Computed values

Crystal, System, Method, Remark, Nearest-neighbour Al_ads–Co_surf distance [Å], d_min(Al_ads-Al_surf) [Å], Nearest-neighbour Al_ads–P_surf distance [Å], d_Al–I of the adsorbed species [Å]
AlI adsorbed on Al/Co-terminated CoAl(110) precovered with 5.5 P per nm², 0.91 nm² cell, rev-vdW-DF2, the program warned about an electronic state, 2.45, 2.57, 2.91, 2.48